DFT results

Calculations on N-vacancy defect near the interface between Al₂O₃ and Al₀.₂₅Ga₀.₇₅N(0001) (interface 2: N-polar Al₀.₂₅Ga₀.₇₅N(0001̄) against Al₂O₃, site 6.1 Å into Al₀.₂₅Ga₀.₇₅N with 1 Al and 3 Ga neighbours) with TASK (remark: one site in one model; one charge is only metastable; the same calculation in HSE06 missed its lab check) yield a thermodynamic charge-state transition energy (+2/+1) from the valence band top of Al₀.₂₅Ga₀.₇₅N of -0.03 eV.
With HISS, we obtain for interstitial H near the interface of Si₃N₄ on the polar faces of Al₀.₂₅Ga₀.₇₅N (2.0 Å into the amorphous Si3N4 from interface 2, the N face, (000-1), of Al0.25Ga0.75N against Si3N4, bonded to 1 N at charge +1, bonded to 1 N at charge -1) (remark: one site in one model; includes a wider rearrangement of the stack; the defect moves or rebonds away from this site; the H stays a proton, with its electrons on the stack's own atoms; not converged with the cell's size; the same calculation in HSE06 missed its lab check) a thermodynamic charge-state transition energy (+1/-1) from the valence band top of Al₀.₂₅Ga₀.₇₅N of 2.73 eV.
With TASK, we obtain for interstitial H near the interface of SiO₂ on the polar faces of Al₀.₂₅Ga₀.₇₅N (0.0 Å into the amorphous SiO2 from interface 2, the N face, (000-1), of Al0.25Ga0.75N against SiO2, bonded to 1 O at charge +1, bonded to 1 N at charge -1) (remark: one site in one model; the H stays a proton, with its electrons on the stack's own atoms; its depth differs with its charge; the same calculation in HSE06 missed its lab check) a thermodynamic charge-state transition energy (+1/-1) from the valence band top of Al₀.₂₅Ga₀.₇₅N of 2.83 eV.